Computed values

hybrid DFT (HSE06) predicts that an As vacancy near the interface of Al2O3 on As-terminated GaAs(001) (9.4 Å into the GaAs from interface 1, the upper As-terminated (001) face of GaAs against Al2O3, at a site bonded to 4 Ga) (remark: one site in one model; the defect moves or rebonds away from this site; not converged with the cell's size; this method missed its lab check) has a transition level above valence band of GaAs (-1/-3) of 0.96 eV, a transition level below conduction band of GaAs (-1/-3) of 0.29 eV, a transition level above valence band of amorphous Al2O3 (-1/-3) of 4.88 eV and a transition level below conduction band of amorphous Al2O3 (-1/-3) of 0.56 eV. DFT (r2SCAN) predicts that H interstitial in the interfacial region of HfO2 on Ga-terminated (001) GaAs (0.1 Å into the amorphous HfO2 from interface 2, the lower cation-terminated (001) face of GaAs against HfO2, bonded to 1 O at charge +1, bonded to 1 Ga + 1 Hf at charge -1) (remark: one site in one model; a metastable level in HSE06; the H stays a proton, with its electrons on the stack's own atoms; the same calculation in HSE06 missed its lab check) has a transition level above valence band of GaAs (0/-1) of 0.24 eV. DFT (r2SCAN) predicts that V_As near the interface of coherently strained Al0.25Ga0.75As on GaAs(001) (in GaAs, 0.7 Å from interface 1, bonded to 4 Ga atoms) (remark: one site in one model; the defect moves or rebonds away from this site; not converged with the cell's size; the same calculation in HSE06 missed its lab check) has a transition level above valence band of GaAs (-1/-3) of 0.64 eV.